DFT results

crystal & system & method & remark & result \\
\hline
Nb-for-Si substitution at one site 5.4 Å below the Si-terminated C49-TiSi$_{2}$(021) surface & axes a < c < b & RPBE on rescaled rev-vdW-DF2 geometries & the same calculation in rev-vdW-DF2 missed its lab check on pure metals; the real surface would probably be partly covered by its own adatoms & Nb-for-Si substitution energy vs. solid niobium and silicon 1.18 eV \\
In in place of one Si atom in the top plane of the Si/Ti-terminated TiSi(210) surface & axes b < c < a & rev-vdW-DF2 & this method missed its lab check on pure metals & substitution energy of In for Si (In referenced to gas-phase InH$_{3}$ minus 3/2 H$_{2}$, Si to solid Si) -1.08 eV; segregation energy relative to the equivalent site 5.0 Å below the surface (negative if this site is favored) -1.24 eV \\